crystal  method  remark  result
HfO2 covered by V  r²SCAN  a learned potential made the glass  work function of the separated electrode 3.894 eV; ideal work of separation with unrelaxed surfaces 3.438 J/m^2
tetragonal ZnSnP2(110)/tetragonal InGaP2(112) [zincblende (110)], coincidence cell 3  r2SCAN+rVV10  -  work of separation 1.85 J/m^2; shortest interatomic distance across the interface 2.35 Å; dipole at the interface 0.08 eV
Al2O3 covered by largely disordered BaTi, interfacial oxygen 7 nm⁻²  r²SCAN  a learned potential made the glass; this method failed its lab check  effective work function (EWF) 3.335 eV
monoclinic ZrTe3(001)/B2 TiTc(100)  r2SCAN+rVV10  -  work of separation 2.64 J/m^2; shortest interatomic distance across the interface 2.60 Å; V_CPD 0.86 eV
cubic CdTe(110) with an orthorhombic HfTe5(021) overlayer  r2SCAN+rVV10 with HSE06 band edges  this method failed a lab check: a barrier's change between two metals on one substrate  Ec − EF at the interface 0.81 eV; EF − Ev at the interface 0.48 eV
Pm-3m ZrIr3(110) on R3m BaTiO3(11-20)  r2SCAN+rVV10 with HSE06 band edges  this method failed a lab check: a barrier's change between two metals on one substrate  Ec − EF at the interface 0.20 eV; EF − Ev at the interface 3.46 eV
triclinic HfZrO4(101) [baddeleyite (-101)] with a cubic ScAl3(110) overlayer  r2SCAN+rVV10 with HSE06 band edges  this method failed a lab check: a barrier's change between two metals on one substrate  Ec − EF at the interface 0.96 eV; EF − Ev at the interface 4.41 eV
hexagonal Mo2GaC(0001)/4H SiC(0001)A  r2SCAN+rVV10  -  shortest interatomic distance across the interface 2.26 Å; interfacial dipole energy 1.19 eV